DFT results

With DFT (PBE), we obtain for KCs2Cl [P4/nmm] a density of 1.69 g/cm³, an energy above competing phases of 74 meV/atom, a cohesive energy of 1.87 eV/atom and a states at Fermi level of 0.58 per eV per atom.
Calculations on Al2TiZr2Si4 [Cmcm] with DFT (PBE) yield a density of 4.42 g/cm³, an energy above competing phases of 50 meV/atom, a cohesive energy of 5.33 eV/atom and a states at Fermi level of 0.41 per eV per atom.
Calculations on Ba2NiRuO6 [Fm-3m] with r2SCAN+U yield a density of 6.82 g/cm³, an energy above competing phases of 21 meV/atom and a states at Fermi level of 0.68 per eV per atom.
Calculations on barium magnesium tetrafluoride [Cmc2_1] with DFT (r2SCAN) yield a density of 4.54 g/cm³, an energy above competing phases of 4 meV/atom and a cohesive energy of 5.23 eV/atom. When BaMgF4 (Cmc21) is measured, the density is 4.5 g/cm³.
With DFT (r2SCAN), we obtain for CuFeO5As [Pnma] a density of 4.83 g/cm³, an energy above competing phases of 7 meV/atom and a cohesive energy of 4.50 eV/atom.
With r2SCAN+rVV10, we obtain for ThMg2I6 [P3m1] a density of 5.48 g/cm³, an energy above competing phases of 4 meV/atom and a cohesive energy of 3.30 eV/atom.
Calculations on PdNiO2 [R-3m] with DFT (r2SCAN) yield a density of 7.67 g/cm³, an energy above competing phases of -20 meV/atom, a cohesive energy of 4.51 eV/atom and a states at Fermi level of 0.38 per eV per atom.
With r2SCAN+rVV10, we obtain for Sc3PS3 [Pm-3m] a density of 3.12 g/cm³, a cohesive energy of 5.59 eV/atom and a states at Fermi level of 0.043 per eV per atom.
Calculations on InPtSm [P-62m] with DFT (PBE) yield a density of 11.13 g/cm³, an energy above competing phases of -84 meV/atom and a states at Fermi level of 0.87 per eV per atom.
With DFT (r2SCAN), we obtain for MnCoS2 [I-42d] a density of 3.80 g/cm³ and a cohesive energy of 4.27 eV/atom.
Calculations on MnAgCsF7 [P2_1/m] with r2SCAN+U yield a density of 4.44 g/cm³ and an energy above competing phases of -13 meV/atom.
With r2SCAN+rVV10, we obtain for CdAgLaAs2 [P3m1] a density of 7.06 g/cm³, an energy above competing phases of -14 meV/atom and a cohesive energy of 3.80 eV/atom.
Calculations on CoLa6Si3 [Immm] with DFT (r2SCAN) yield a density of 5.87 g/cm³, an energy above competing phases of 53 meV/atom, a cohesive energy of 4.73 eV/atom and a states at Fermi level of 0.60 per eV per atom.
With DFT (r2SCAN), we obtain for magnesium selenate [Cmcm] (no spin) a density of 3.83 g/cm³ and a cohesive energy of 4.17 eV/atom.
Calculations on SeOCl2 [P2_1] with r2SCAN+D4 yield a density of 2.64 g/cm³ and an energy above competing phases of 15 meV/atom.
Calculations on cadmium(II) carbonate [R3m] with DFT (r2SCAN) yield a density of 5.21 g/cm³, an energy above competing phases of 151 meV/atom and a cohesive energy of 4.80 eV/atom. In experiments on CdCO3 (calcite type (otavite), R-3c), the density is 5.0265 g/cm³ (299 K, X-ray diffraction).
Calculations on MoVLiF6 [P4_2nm] with r2SCAN+rVV10 yield a density of 4.35 g/cm³, an energy above competing phases of 56 meV/atom and a cohesive energy of 4.89 eV/atom.
Calculations on AlMgGe [P4/nmm] with DFT (r2SCAN) yield a density of 3.69 g/cm³, an energy above competing phases of 139 meV/atom, a cohesive energy of 3.11 eV/atom and a states at Fermi level of 0.34 per eV per atom.
With DFT (r2SCAN), we obtain for SrNaAs [P6_3/mmc] a density of 3.83 g/cm³, an energy above competing phases of 80 meV/atom and a cohesive energy of 2.90 eV/atom.
With DFT (r2SCAN), we obtain for PrMnNi4 [F-43m] a density of 8.32 g/cm³, an energy above competing phases of 53 meV/atom and a states at Fermi level of 0.81 per eV per atom.
With DFT (r2SCAN), we obtain for Cs3As5O9 [P31m] a density of 3.95 g/cm³, an energy above competing phases of -25 meV/atom and a cohesive energy of 4.01 eV/atom.
Calculations on Eu4CaBr4F6 [I4/mmm] with DFT (r2SCAN) yield a density of 5.98 g/cm³, an energy above competing phases of 14 meV/atom and a cohesive energy of 4.89 eV/atom.
With DFT (r2SCAN), we obtain for YAu2Si2 [I4/mmm] (no spin) a density of 9.74 g/cm³, a cohesive energy of 4.66 eV/atom and a states at Fermi level of 0.231 per eV per atom.
With DFT (r2SCAN), we obtain for VCu2KO4 [I-42m] (no spin) a density of 4.63 g/cm³ and a cohesive energy of 4.76 eV/atom.
With DFT (r2SCAN), we obtain for RhNi3MnLu [R3m] a density of 10.04 g/cm³, an energy above competing phases of 72 meV/atom, a cohesive energy of 4.90 eV/atom and a states at Fermi level of 0.61 per eV per atom.
With DFT (r2SCAN), we obtain for europium(II) titanate [Imma] a density of 6.98 g/cm³, an energy above competing phases of -56 meV/atom, a cohesive energy of 6.54 eV/atom and a states at Fermi level of 0.27 per eV per atom. In experiments on EuTiO3 (perovskite type, Pm-3m), the density is 6.952 g/cm³ (X-ray cell volume).
Calculations on TiCsBr4 [Cmcm] with r2SCAN+rVV10 yield a density of 4.05 g/cm³, an energy above competing phases of 106 meV/atom and a cohesive energy of 3.54 eV/atom.
With r2SCAN+rVV10, we obtain for CaRa2Br6 [I4/m] a density of 5.29 g/cm³, an energy above competing phases of 75 meV/atom and a cohesive energy of 3.97 eV/atom.
Calculations on caustic soda [Pbcm] with r2SCAN+D3 yield a density of 2.40 g/cm³ and an energy above competing phases of -146 meV/atom. In experiments on NaOH (Cmcm), the density is 2.03 g/cm³.
Calculations on FeYI [P-3m1] with r2SCAN+rVV10 yield a density of 5.71 g/cm³, an energy above competing phases of 78 meV/atom, a cohesive energy of 4.27 eV/atom and a states at Fermi level of 0.35 per eV per atom.
With DFT (PBE), we obtain for In4NiCa [Cmcm] a density of 6.67 g/cm³, an energy above competing phases of -5 meV/atom, a cohesive energy of 2.95 eV/atom and a states at Fermi level of 0.38 per eV per atom.
Calculations on Tl4Ti3F13 [I-4m2] with r2SCAN+U yield a density of 5.81 g/cm³ and an energy above competing phases of 40 meV/atom.